Simulation summary

- reaction [Sc(HO2)(H2O)5]²⁺ + HO2⁻ ⇌ [Sc(HO2)2(H2O)4]⁺ + H2O in aqueous solution, ligand, in any protonation state: peroxide: ωB97M-V/SMD//B3LYP-D4 with 12 explicit outer waters plus a DLPNO-CCSD(T) correction found without them (remark: the same calculation in ωB97M-V/SMD missed its lab check; the method's mean absolute error on like measurements is 2.3 log units) log10 of the stability constant at 25 °C 8.1
- gaseous ethylbenzene (PhEt), C atom (bonded to 3 C), free molecule: RPBE ΔSCF on r2SCAN+rVV10 geometries C 1s core ionization energy (vacuum-level reference, calibrated using one measured peak) 290.11 eV, E_B(C 1s) − E_B(C 1s of C bonded to 4 H in gas-phase CH4) -0.73 eV
- AlN, H at the N position (H_{N}), 1×10²⁰ cm⁻³ defects in the -2 charge state, H displaced on relaxation into an interstitial–vacancy-like pair, without phonon–carrier scattering: r2SCAN + T-matrix and Boltzmann transport (remark: this method missed its lab check on dopants that give free carriers; the defect's scattering is probably a little low; its structure depends on the supercell's size) average phonon-defect scattering rate at 2 THz due to force-constant changes only 0.98 ns⁻¹, average phonon-defect scattering rate at 3 THz due to force-constant changes only 8.9 ns⁻¹, average phonon-defect scattering rate at 4 THz due to force-constant changes only 100 ns⁻¹, average phonon-defect scattering rate at 6 THz due to force-constant changes only 120 ns⁻¹, average phonon-defect scattering rate at 8 THz due to force-constant changes only 120 ns⁻¹, average phonon-defect scattering rate at 12 THz due to force-constant changes only 170 ns⁻¹
- Sc-doped layered hexagonal GaN (50% of cation sites, layers held flat), epitaxially strained to the (0001) plane of the wurtzite phase at -1% biaxial strain, single Ga24Sc24N48 SQS: LDA (remark: not checked against measurements) a-axis lattice parameter 3.325 Å, lattice constant c 4.670 Å
- gas-phase dissociative ionization e⁻ + SiCpMe2 → SiCpMe + CH3⁺ + 2 e⁻: ωB97M-V//ωB97X-D3(BJ) (remark: not checked against measurements) minimum energy thermochemically required for the reaction at 0 K 11.75 eV
- gaseous Sn(OH)⁺, singlet, cation of: hydroxotin: ωB97X-D3(BJ) zero-point vibrational energy 0.302 eV
- dissociative electron attachment to gas-phase SiF2ClI yielding SiF2I⁻ + Cl: ωB97M-V//ωB97X-D3(BJ) (remark: not checked against measurements) minimum energy thermochemically required for the reaction at 0 K 1.83 eV
- rutile SnO2 in P42/mnm, Al on Sn's site, charge 0, spin 1/2, about C2v symmetry, nucleus: Sn with 6 O at 2.03 to 2.21 Å, 2.21 Å from the atom with the most spin, mean of 2 alike: DD-PBE0 on HSE06 geometries Voronoi atomic spin population ρ -0.006 electrons
- NHNH adsorbed on Hf/N-terminated HfN(100): rev-vdW-DF2 (remark: this method missed its lab check on binding energies; the program warned about an electronic state) ΔG of adsorption at 200 °C and a pressure of 10 Pa, harmonic adsorbate model -1.82 eV, ΔG of adsorption at 300 °C and a pressure of 10 Pa, harmonic adsorbate model -1.56 eV, ΔG of adsorption at 400 °C and a pressure of 10 Pa, harmonic adsorbate model -1.32 eV
- Ti_Al substitution at the Σ3 (112)[1-10] STGB in CsCl-type NiAl, GB solute coverage = 1.24 atoms nm⁻²: r2SCAN minimum Ti–Ni separation 2.44 Å, minimum Ti–Al separation 2.85 Å, expansion normal to the boundary relative to the clean boundary 0.01 Å
- bcc Mo Σ3 (112)[1-10] symmetric tilt grain boundary containing Mn solute, most open Mo substitutional site, solute coverage 1/0.73 nm⁻²: r2SCAN (remark: this method missed its lab check) E_seg vs. substitutional solute in bulk Mo (E_seg < 0: segregation favored) -0.02 eV
- non-crystalline InGaZnO4 formed by cooling at 270 kelvin per picosecond, Zn atom (bonded to 4 O; 2.82 Å from the defect) at an O vacancy (charge +2; the missing O was bonded to 1 In, 1 Ga and 1 Zn; nearest metals In at 2.6 Å, Zn at 2.7 Å, Zn at 2.8 Å, Ga at 2.9 Å and In at 3.1 Å): r2SCAN (remark: not checked against measurements; a learned potential made the glass; includes a lasting rearrangement of the glass; without the cell's charged background, about 0.2 eV higher per unit of positive charge; with the core hole its sign may differ) initial-state Zn 1s binding energy relative to the average for zinc in the defect-free film 0.09 eV, Zn 1s binding energy shift in the initial-state approximation, relative to the same atom without the defect 0.08 eV